MoSi2 [I4/mmm, No. 139], cleavage fracture on a (001) plane decorated with As_Si substitutional defects, C11b structure with 2.44 As atoms per nm² (equivalently 1 per 4 2D primitive cells), neutral cell, separation between planes 1.33 Å apart, both cleavage faces terminated by Si by r2SCAN+rVV10 on r2SCAN geometries (remark: not checked against measurements) -> change in relaxed work of separation per As atom (bulk-to-surface segregation energy, negative if embrittling) -1.61 eV, relative change in relaxed work of separation with respect to the pure crystal -11.5 %, ideal work of separation to form two relaxed surfaces 4.85 J/m2